| compound | case | method | mean Ca-N bond length [Å] | mean Ca-O bond length [Å] | mean bridged Ca-Ca distance [Å] | shortest intermolecular C-H contact [Å] | shortest intermolecular H-H contact [Å] | shortest intermolecular C-C contact [Å] |
|---|---|---|---|---|---|---|---|---|
| solid Ca2(C9H21N2O)2(hmds)2 (C9H21N2O has SMILES CCC([O-])(CN(C)C)CN(C)C) | molecular crystal, space group Pbca, 4 formula units per primitive cell, hypothetical packing copied from the Sr analogue | rev-vdW-DF2 | 2.547 | 2.265 | 3.626 | 2.78 | 2.25 | 3.45 |